Simulation summary

formula  system  method  remark  enthalpy of reaction at 298 K [eV]
MoBr4 (g) + 2 HCHO (g) = Mo (s) + 2 CO (g) + 4 HBr (g)  -  ωB97M(2) with measured sublimation enthalpies  the same calculation in ωB97M-V missed its lab check  0.14
reaction 4/3 Al(N(CH3)2)3(g) + 1/2 [RhCl(CO)2]2(g) → RhAl(s) + 1/3 AlCl3(g) + 4 CH3NCH2(g) + 2 CO(g) + 2 H2(g)  -  ωB97M-V with measured sublimation enthalpies and rev-vdW-DF2's formation energy of the solid  this method missed its lab check  3.02
reaction Ru(PhEt)(chd)(g) + 22 O3(g) → Ru(s) + C6H6(g) + 8 CO2(g) + 22 O2(g) + 6 H2O(g)  PhEt: ethylbenzene, chd: 1,3-cyclohexadiene  CCSD(T) with measured sublimation enthalpies  -  -81.70
reaction Ni(acac)2(g) + 4 SiH2I2(g) → NiSi2(s) + 2 CH3C(O)CHCCH2(g) + 2 SiI2(g) + H2(g) + 2 H2O(g) + 4 HI(g)  acac: acetylacetonate  ωB97M(2) with measured sublimation enthalpies and rev-vdW-DF2's formation energy of the solid  the same calculation in ωB97M-V missed its lab check  7.79
the reaction IrH(CO)4(g) → Ir(s) + 4 CO(g) + 1/2 H2(g)  -  ωB97M(2) with measured sublimation enthalpies  the same calculation in ωB97M-V missed its lab check  2.29
the reaction 3 RhCp(CO)2(g) + 4/3 Si3H8(g) → Rh3Si4(s) + 3 CpH(g) + 6 CO(g) + 23/6 H2(g)  -  CCSD(T) with measured sublimation enthalpies and rev-vdW-DF2's formation energy of the solid  -  -4.16
reaction 1/2 [RhCl(CO)2]2(g) + 3/2 H2O2(g) → Rh(s) + 2 CO2(g) + HCl(g) + H2O(g)  -  CCSD(T) with measured sublimation enthalpies  -  -5.31
the reaction 2 TaI5(g) + 11 [Al(CH3)2Cl]2(g) → Ta2Al(s) + 10 Al(CH3)2I(g) + 11 Al(CH3)Cl2(g) + 13 CH3(g)  -  CCSD(T) with measured sublimation enthalpies and rev-vdW-DF2's formation energy of the solid  -  32.66
the reaction TiCpCl3(g) + 7/2 SiH3N(CH3)2(g) → TiSi2(s) + 7/2 CH3NCH2(g) + 3/2 SiCl2(g) + 5/2 C2H4(g) + 9/2 H2(g)  -  ωB97M-V with measured sublimation enthalpies and rev-vdW-DF2's formation energy of the solid  this method missed its lab check  6.65
the reaction MoO2Br2(g) + 10 SiH3Cl(g) → MoSi2(s) + SiBr2(g) + 5 SiCl2(g) + 2 SiO(g) + 15 H2(g)  -  ωB97M-V with measured sublimation enthalpies and rev-vdW-DF2's formation energy of the solid  this method missed its lab check  6.52
the reaction WF6(g) + 5 SiH3N(CH3)2(g) → WSi2(s) + 5 HN(CH3)2(g) + 3 SiF2(g) + 5 H2(g)  -  ωB97M-V with measured sublimation enthalpies and rev-vdW-DF2's formation energy of the solid  this method missed its lab check  -1.36
reaction Co(CH2CHCH2)(CO)3(g) + 2 SiH4(g) → CoSi2(s) + 3/2 C2H2(g) + 3 CO(g) + 5 H2(g)  -  ωB97M(2) with measured sublimation enthalpies and rev-vdW-DF2's formation energy of the solid  the same calculation in ωB97M-V missed its lab check  5.02